Sn₅BiSe₆ [P2₁/m] / rev-vdW-DF2 / mass density 6.47 g cm⁻³ / decomposition energy (negative if stable) 36 meV/atom / electronic DOS g(EF) 0.22 per eV per atom
Mo₁₂Al₁₂O₃₅N [Cm] / r2SCAN+U / mean atomic volume 12.0 Å³/atom
Ge13As4Te2 [Fd-3m] / r2SCAN+rVV10 / mean atomic volume 24.3 Å³/atom
Ge2Si [P42/ncm] / HSE06 / calculated minimum direct band gap 2.05 eV / calculated band gap including spin-orbit coupling 1.26 eV
W₂HgSe₂S₂ [P3̄m1], carriers: both / HSE06 / smallest principal hole effective mass (HSE06) 0.27 mₑ / HSE06 hole effective mass along the heaviest direction 21.25 mₑ / assured DOS mass md* for holes from HSE06 1.05 mₑ / valence band complexity factor Nv*K* from HSE06 4.1 / assured HSE06 complexity factor for holes 4.1 / min[E_VB1(k) − E_VB2(k)] for the top two valence bands near the VBM (HSE06) 0.90 eV
Hf₁₅Te₁₆ [I4mm] / r2SCAN+rVV10 / net magnetization 0.00 μB per atom
WHf₁₁Sc₁₂N₂₄ [P6̄m2] / r2SCAN / net magnetization 0.00 μB per atom
Y2BeC2 [I4/mmm] / r2SCAN+rVV10 / B0 112 GPa